First-principles data

1. TaV3Ga2C2 (P3m1): r²SCAN (remark: the magnetic order is undecided) magnetic moment per atom 0.03 μB per atom
2. CaSiO3 (calcium metasilicate) (P21/c): r²SCAN magnetic moment per atom 0.00 μB per atom
3. LiHf4Te8 (C2/m): r²SCAN magnetic moment per atom 0.00 μB per atom
4. K4Hf5O12 (P-3m1): r²SCAN magnetic moment per atom 0.00 μB per atom
5. YPt2Si2 (I4/mmm): r2SCAN+rVV10 magnetic moment per atom 0.00 μB per atom
6. 12R-Rb2LiFeF6: r2SCAN+U (remark: the magnetic order is undecided) magnetic moment per atom 0.00 μB per atom
7. Y2Ge (Cmcm): PBEsol magnetic moment per atom 0.00 μB per atom
8. Zr5Sb3As (P63/mcm): r2SCAN+rVV10 magnetic moment per atom 0.00 μB per atom
9. MgIn2S4 (magnesium indium sulfide) (Imma): r2SCAN+rVV10 magnetic moment per atom 0.00 μB per atom
10. Mg2Ni3P (R-3m): r²SCAN magnetic moment per atom 0.00 μB per atom
11. MoGe2 (Pnma): r²SCAN magnetic moment per atom 0.00 μB per atom
12. La2Zn2O5 (Pnma): r²SCAN magnetic moment per atom 0.00 μB per atom